First-principles data

When tetragonal lanthanum tantalum germanide (LaTaGe) in P4/nmm is calculated with GGA-PBEsol, the density of states within about 0.2 eV of the Fermi level is 0.699 states/eV per atom.

We ran r²SCAN on orthorhombic vanadium carbide (V₃C) in Pmmn and found that its theoretical band gap is 0.0 eV.

We ran GGA-PBEsol on substitutional nickel on the germanium site in hexagonal hafnium germanide (Hf₅Ge₃) in P6₃/mcm (1 in 12) and found that its density of states within about 0.4 eV of the Fermi level is 0.558 states/eV per atom.

When substitutional arsenic on the sulfur site in rhombohedral sodium scandium sulfide (NaScS₂) in R-3m (1 in 14) is calculated with GGA-PBEsol (remark: doubtful: the moment doesn't fit the electron count, so bands are partly filled on this k-mesh), the net spin moment of the cell is 0.556 μB and the largest spin moment on one atom is 0.192 μB.